Relaxed structures from a DFT study of S on C's site next to Ti on Si's site in SiC (P63mc); 4H polytype, on the quasi-cubic site of C and the quasi-cubic site of Si

They can include metastable forms, forms that only their symmetry keeps from distorting, and reference structures, such as a clean host or a free molecule. Many lattices were held, and may come from another functional. Learned potentials proposed many of the starting structures, and made any amorphous part.

A supercell with the defect (79 C, 1 S, 79 Si and 1 Ti atoms, charge +1, net moment 1 μB), relaxed in HSE06:
160
Lattice="-6.1558 10.6622 0 7.6948 -2.6655 -10.0772 -12.3116 -5.3311 0" pbc="T T T"
S -10.781 2.674 -8.332
C -6.175 -5.301 -8.191
C -3.053 -5.299 -8.193
C -7.697 -2.664 -8.19
C -4.618 -2.664 -8.192
C 1.52 -2.66 -8.185
C 4.575 -2.664 -8.195
C -1.533 -2.646 -8.184
C -9.217 -0.027 -8.192
C -6.151 0 -8.19
C -3.075 -0.004 -8.184
C 0.003 0.006 -8.185
C 3.075 -0.001 -8.185
C -1.538 2.647 -8.186
C -7.652 2.67 -8.19
C -4.597 2.665 -8.189
C 1.539 2.667 -8.185
C -6.155 5.332 -8.189
C -3.082 5.329 -8.193
C -0.016 5.298 -8.197
Si -0.009 -3.553 -7.556
Si -6.169 -3.525 -7.554
Si -3.064 -3.518 -7.56
Si -7.676 -0.91 -7.555
Si -4.614 -0.889 -7.562
Si 4.606 -0.884 -7.552
Si -6.114 1.774 -7.555
Si -3.074 1.768 -7.555
Si 3.077 1.778 -7.558
Si -4.618 4.44 -7.558
Si -1.561 4.411 -7.563
Si 1.539 4.435 -7.552
Si -3.119 7.103 -7.561
Si -4.613 -5.985 -7.493
Si -1.53 -0.876 -7.546
Si 1.53 -0.884 -7.549
Si -9.03 1.666 -7.498
Si 0.003 1.771 -7.549
Si -7.682 4.449 -7.548
Si -0.205 6.99 -7.497
C -7.689 -6.223 -5.666
C -9.233 -3.553 -5.665
C -6.16 -3.551 -5.66
C -3.083 -3.551 -5.668
C -10.774 -0.881 -5.665
C -7.695 -0.89 -5.661
C -4.624 -0.892 -5.669
C -12.329 1.768 -5.655
C -9.22 1.773 -5.656
C -6.151 1.776 -5.66
C -3.08 1.775 -5.663
C -7.695 4.444 -5.657
C -4.619 4.441 -5.663
C -1.543 4.443 -5.672
C -10.773 4.461 -5.651
C -6.16 7.107 -5.664
C -3.081 7.105 -5.672
C -1.534 -0.882 -5.641
C 1.533 -0.885 -5.644
C 0 1.772 -5.644
Si -10.774 2.668 -5.053
Si -6.167 -5.319 -5.023
Si -10.769 -2.659 -5.046
Si -7.697 -2.665 -5.032
Si -4.62 -2.662 -5.037
Si -1.544 -2.667 -5.045
Si -9.231 -0.012 -5.026
Si -6.155 -0.001 -5.036
Si -3.089 -0.002 -5.05
Si 0.002 0.002 -4.991
Si 3.085 0 -5.049
Si -7.676 2.675 -5.023
Si -4.612 2.667 -5.034
Si -1.543 2.67 -5.049
Si -9.219 5.344 -5.024
Si -6.151 5.335 -5.034
Si -3.081 5.33 -5.041
Si -0.005 5.315 -5.027
Si -4.615 7.992 -5.048
Si -1.556 8.002 -5.027
C -9.203 -5.34 -3.175
C -10.765 -2.639 -3.169
C -6.165 -0.001 -3.151
C -3.108 -0.008 -3.171
C -10.773 2.663 -3.168
C -1.545 2.689 -3.171
C -3.075 5.332 -3.156
C -7.714 7.978 -3.169
C -4.596 7.98 -3.175
C -7.695 -2.665 -3.144
C -4.62 -2.667 -3.149
C -12.313 -0.001 -3.148
C -9.233 0.007 -3.149
C -13.848 2.664 -3.148
C -7.692 2.668 -3.145
C -4.618 2.666 -3.145
C -12.303 5.33 -3.146
C -9.234 5.325 -3.147
C -6.154 5.331 -3.146
C 0.007 -0.003 -3.037
Si -1.628 0.937 -2.555
Si -10.676 -4.391 -2.536
Si -7.678 -4.442 -2.513
Si -12.31 -1.779 -2.524
Si -9.225 -1.763 -2.512
Si -6.156 -1.776 -2.517
Si -3.081 -1.78 -2.526
Si -13.851 0.887 -2.519
Si -10.774 0.889 -2.522
Si -7.696 0.893 -2.516
Si -4.636 0.889 -2.517
Si -15.386 3.554 -2.526
Si -12.308 3.553 -2.521
Si -9.234 3.55 -2.52
Si -6.153 3.558 -2.513
Si -3.084 3.566 -2.518
Si -10.766 6.22 -2.516
Si -7.697 6.208 -2.514
Si -4.609 6.213 -2.519
Si -6.153 8.784 -2.537
C -10.556 -4.331 -0.696
C -1.755 1.006 -0.688
C -6.148 8.666 -0.698
C -12.307 -1.782 -0.628
C -6.153 -1.774 -0.621
C -9.21 -1.734 -0.619
Ti -0.045 0.04 -0.64
C -13.847 0.888 -0.625
C -10.776 0.89 -0.626
C -7.703 0.903 -0.624
C -4.666 0.887 -0.622
C -9.24 3.54 -0.626
C -15.383 3.554 -0.628
C -12.303 3.552 -0.625
C -6.158 3.556 -0.619
C -3.094 3.583 -0.622
C -13.798 6.218 -0.621
C -10.755 6.217 -0.623
C -7.712 6.184 -0.621
C -4.6 6.196 -0.623
C -9.232 8.883 -0.63
Si -7.689 -2.664 -0.005
Si -10.736 -2.642 -0.02
Si -12.312 0 -0.008
Si -9.23 0.023 -0.001
Si -6.184 0.002 -0.002
Si -3.135 0 -0.018
Si -13.845 2.665 -0.008
Si -10.773 2.658 0
Si -7.695 2.67 -0.001
Si -4.625 2.666 -0.003
Si -1.564 2.702 -0.015
Si -15.339 5.341 -0.019
Si -12.284 5.328 -0.004
Si -9.236 5.309 -0.003
Si -6.154 5.329 -0.004
Si -3.077 5.334 -0.004
Si -10.773 7.993 -0.008
Si -7.7 7.959 -0.024
Si -4.605 7.965 -0.02
